Pca2₁ Hf0.5Zr0.5O2 with Mg on 6.25% and W on 6.25% of the cation sites (0 GPa, Hf14Zr14Mg2W2O64 quasirandom supercell, single configuration) was studied in r²SCAN+rVV10, where its effective coordination number of Mg equals 6.1, its mean bond length of Mg equals 2.137 Å, its effective coordination number of Hf equals 6.6, its mean bond length of Hf equals 2.125 Å, its effective coordination number of Zr equals 6.6 and its mean bond length of Zr equals 2.139 Å.